Task: estimate the DFT-r2SCAN result for Cr3 V1 (space group Cmcm) (remark: may be wrong, to judge by measurements).
Answer: average spin moment ms per V site including the moments it induces 1.6 μB

Task: estimate the DFT-r2SCAN result for Fe2 Ga1 W1 (space group Fm-3m).
Answer: imaginary part of the dielectric constant due to interband transitions at 3 eV 26 and imaginary part of the dielectric constant due to interband transitions at 5 eV 10

Q: What does r2SCAN+U+rVV10 give for Cu5PtCl12 (space group C2/m)?
A: The mean Bader charge on copper atoms is 0.88 e, the mean Bader charge on platinum atoms is 1.06 e and the mean Bader charge on chlorine atoms is -0.45 e.

Q: What does DFT-r2SCAN give for B2 F1 La1 O4 (space group Pbca)?
A: The volume per atom is 12.0 Å^3/atom.

Task: estimate the DFT-r2SCAN result for Bi1 In1 Pt5 (space group P4/mmm).
Answer: nearest-neighbour Pt–Bi distance 2.80 Å, nearest-neighbour Pt–In distance 2.83 Å and nearest-neighbour Pt–Pt distance 2.83 Å

Q: What does r2SCAN+rVV10 give for C12H32N2O9 (space group C2)?
A: The energy separation between the two highest valence bands is 0.05 eV.

Q: What does r2SCAN+U give for Fe1 K2 O8 P2 (space group P-3)?
A: The largest sphere-integrated spin magnetic moment is 3.90 μB.

Q: What does DFT-r2SCAN give for La2 Pt3 Si4 Zr1 (space group P-4m2)?
A: The mean Bader charge on lanthanum atoms is 1.59 e, the mean Bader charge on zirconium atoms is 1.47 e, the mean Bader charge on platinum atoms is -1.79 e and the mean Bader charge on silicon atoms is 0.18 e.

Task: estimate the DFT-r2SCAN result for Pd2 Y3 Zn9 (space group Immm).
Answer: 44 component of the elastic stiffness tensor in Voigt notation 31.3 GPa, 55 component of the elastic stiffness tensor in Voigt notation 49.9 GPa and 66 component of the elastic stiffness tensor in Voigt notation 51.2 GPa

Q: What does DFT-HSE06 give for B2 Fe1 In1 O6 (space group R-3)?
A: The calculated minimum vertical gap between the valence and conduction bands is 3.72 eV.

Q: What does DFT-r2SCAN give for Ga3 Mg2 Pt4 (space group Cmce)?
A: The volume-specific absorption cross-section σ_abs/V of a small sphere in H₂O (400–700 nm) is 20 μm²/μm³ and the volume-specific absorption cross-section σ_abs/V of a small sphere in H₂O (700–1350 nm) is 3.9 μm²/μm³.

Q: What does r2SCAN with spin–orbit coupling give for RbNbO(SO4)2 (space group Pnma)?
A: The spin-orbit-induced spin splitting in the valence band is 0.00 meV, the linear-in-k valence-band spin-splitting parameter is 0.00 eV Å, the spin splitting ΔCB is 0.00 meV and the spin-splitting coefficient αCB is 0.00 eV Å.

Task: estimate the DFT-r2SCAN result for H1 Li2 O2 V1 (space group P-3m1).
Answer: separation of the two highest valence bands in the VBM spin channel 0.06 eV

Q: What does r2SCAN+U+rVV10 give for ZnMoF6 (space group C2/m)?
A: The net magnetic moment μ is 0.00 Bohr magnetons per atom.

Q: What does r2SCAN+rVV10 give for C13H14Cl2CoN2 (space group P2_1/m)?
A: The ratio of bulk modulus to shear modulus is 3.88, the longitudinal wave velocity is 3.17 km/s, the shear wave velocity is 1.39 km/s, the mean sound velocity vm is 1.57 km/s, the ΘD is 215 K and the κph,min is 0.70 W/m-K.

Task: estimate the r2SCAN+rVV10 result for As1 La1 Se1 (space group P2_1/m).
Answer: optical dielectric constant (real part, 633 nm) 11 and imaginary part of the dielectric constant at a wavelength of 633 nm 7.7